Sc₂V₂O₇ in C2/m was studied in r2SCAN+U shifted to the HSE06 gap, where its energy at which direct absorption first reaches 10 per micrometre equals 1.57 eV and its ideal solar cell efficiency η (thickness L = 0.5 μm, direct absorption) equals 22.8 %. Within r2SCAN+rVV10, PdGeSe₃ in C2/m is found to have a Pugh ratio (K/G) of 1.99, a longitudinal wave velocity of 2.81 km/s, a shear wave velocity of 1.54 km/s, an average elastic wave velocity v_m of 1.72 km/s, a Debye temperature (Θ_D) of 177 K and a κ_min of 0.39 W/mK. Ta₄Mo₅ in I4/mmm was studied in r²SCAN, where its density of states at the Fermi level equals 0.51 per eV per atom. MnCr₂Se₂S₂ in F4̄3m was studied in r²SCAN, where its zz component of the S electric-field-gradient tensor in its principal axis system equals 1.25 ×10²¹ V/m², its sulfur electric field gradient (EFG) asymmetry parameter equals 0.00, its S NQCC (absolute value) equals 2.10 MHz and its frequency of the uppermost S NQR line equals 1.05 MHz. La₂O(CN₂)₂ in C2/c was studied in r²SCAN, where its hole effective mass at 3° from the normal to the ab plane equals 1.0 m_0, its m*_h,b equals 3.7 m_0 and its m_h* (3° from a) equals 4.0 m_0. Sc₈Ni₂Ir in C2/m was studied in r²SCAN, where its real part ε_1 of the complex permittivity for 633 nm light equals 3.1 and its ε_2 at 633 nm equals 17. Within r²SCAN, BaAuSnGe₂ in I4mm is found to have a Ba 5d partial density of states at the Fermi level per eV per Ba atom of 0.14, an Au 5d partial density of states at the Fermi level per eV per Au atom of 0.065, a Sn 5s partial density of states at the Fermi level per eV per Sn atom of 0.023, a Sn 5p partial density of states at the Fermi level per eV per Sn atom of 0.25, a Ge 4s partial density of states at the Fermi level per eV per Ge atom of 0.046 and a Ge 4p partial density of states at the Fermi level per eV per Ge atom of 0.28. Pd₈ZnIn₂ in C2/m was studied in r²SCAN, where its Pd 4d orbital occupancy per atom equals 9.4, its occupied Pd 4d band center relative to the Fermi level equals -2.64 eV, its Zn 3d orbital occupancy per atom equals 10, its occupied Zn 3d band center relative to the Fermi level equals -7.03 eV, its In 5s orbital occupancy per atom equals 1.1 and its occupied In 5s band center relative to the Fermi level equals -6.43 eV. NiAgIn₄ in P4/mmm was studied in r²SCAN, where its In 5p orbital occupancy per atom equals 2.1 and its occupied In 5p band center relative to the Fermi level equals -3.26 eV. BaPd₂InSb in P4/nmm was studied in r2SCAN+rVV10, where its In 5p orbital occupancy per atom equals 2.2, its occupied In 5p band center relative to the Fermi level equals -2.22 eV, its Sb 5s orbital occupancy per atom equals 1.7, its occupied Sb 5s band center relative to the Fermi level equals -9.41 eV, its Sb 5p orbital occupancy per atom equals 3.6 and its occupied Sb 5p band center relative to the Fermi level equals -3.16 eV. Within r²SCAN, Ta2MnFe3 in P63/mmc is found to have a colour parameter L* of 82, a redness (a*) of -1, a yellowness (b*) of 3 and a C* (CIELAB color) of 4. Within r²SCAN, Na4Al3Si9O24Cl in P1 is found to have a theoretical smallest direct gap of 5.22 eV. Within r2SCAN+rVV10, Li3PuCl8 in R-3m is found to have an electron density-of-states effective mass of 21 m_0, a conduction band effective density of states N_c at 300 K of 2.3e+21 cm⁻³, an energy distance to the next-lowest conduction band with the same spin orientation of 0.18 eV, a hole mass of 7.2 m_0, a density-of-states mass m_d* for holes of 21 m_0 and a valence band effective density of states N_v at 300 K of 2.4e+21 cm⁻³. KTeOF3 in P42/n was studied in HSE, where its theoretical VBM–CBM gap equals 5.74 eV. CaLaSe₂ in P4/mmm was studied in r2SCAN+rVV10, where its elastic shear modulus equals 37.6 GPa, its elastic modulus (E) equals 94.6 GPa, its Poisson ratio equals 0.26, its density ρ equals 5.16 g/cm³, its bulk modulus (K) equals 65.2 GPa and its A^U equals 1.5. FeNpI6 in P-31m was studied in HSE, where its max. abs. magnetic moment per Fe atom (within atomic spheres) equals 3.67 μ_B and its max. abs. magnetic moment per Np atom (within atomic spheres) equals 3.15 μ_B.